DFT results

amorphous InGaZnO4 with a low mass density of 5.24 g cm⁻³, O atom (bonded to 1 In, 1 Ga and 1 Zn; 3.12 Å from the defect) at interstitial H (charge -1; as H on metal; nearest metals Ga at 1.6 Å, Ga at 2.5 Å, In at 2.7 Å, Ga at 3.2 Å and Ga at 3.8 Å) | LAK on r2SCAN geometries (remark: such values missed their lab check; a learned potential made the glass; usually not the lowest form at this charge) | NQCC C_Q for ¹⁷O 4.06 MHz
amorphous In-Ga-Zn-O (In:Ga:Zn = 1:3:6), O atom (bonded to 1 In, 1 Ga and 2 Zn; 3.67 Å from the defect) at an O vacancy (charge +2; the missing O was bonded to 2 Ga and 1 Zn; nearest metals Ga at 1.8 Å, Zn at 2.0 Å, Ga at 2.7 Å, Zn at 3.0 Å and Zn at 3.5 Å) | HSE06 on r2SCAN geometries (remark: such values missed their lab check; a learned potential made the glass; includes a lasting rearrangement of the glass) | NQCC C_Q for ¹⁷O 2.19 MHz
amorphous In-Ga-Zn-O (In:Ga:Zn = 3:2:1), O atom (bonded to 3 In and 1 Zn; 2.34 Å from the defect) at an O vacancy holding one H (charge -1; as H on metal; the missing O was bonded to 3 In and 1 Ga; nearest metals Ga at 1.6 Å, In at 1.7 Å, In at 2.3 Å, In at 2.5 Å and Ga at 3.7 Å) | r²SCAN (remark: such values missed their lab check; a learned potential made the glass; it may ionize in a larger cell; metals trap two of the electrons, and in HSE06 such forms are almost never as stable as charge +1; the sign means little, as η is near 1) | NQCC C_Q for ¹⁷O 3.83 MHz | quadrupolar asymmetry parameter η_Q 0.90
amorphous In-Ga-Zn-O (In:Ga:Zn = 1:1:4), O atom (bonded to 4 Zn at 1.94 to 2.05 Å), quenched sample no. 4, free of defects | r2SCAN with semicore states (remark: such values missed their lab check; a learned potential made the glass) | NQCC C_Q for ¹⁷O 3.82 MHz
amorphous In-Ga-Zn-O (In:Ga:Zn = 10:1:1), O atom (bonded to 3 In and 1 Zn at 2.03 to 2.17 Å), quenched sample no. 3, free of defects | r2SCAN with semicore states (remark: such values missed their lab check; a learned potential made the glass) | NQCC C_Q for ¹⁷O 2.92 MHz
amorphous In-Ga-Zn-O (In:Ga:Zn = 4:2:3), O atom (bonded to 3 In and 1 Zn at 1.92 to 2.22 Å), quenched sample no. 5, free of defects | r2SCAN with semicore states (remark: such values missed their lab check; a learned potential made the glass) | NQCC C_Q for ¹⁷O 2.36 MHz
amorphous In-Ga-Zn-O (In:Ga:Zn = 1:4:1), O atom (bonded to 2 Ga and 1 Zn at 1.80 to 1.97 Å), quenched sample no. 2, free of defects | r²SCAN (remark: such values missed their lab check; a learned potential made the glass) | NQCC C_Q for ¹⁷O 5.16 MHz | quadrupolar asymmetry parameter η_Q 0.83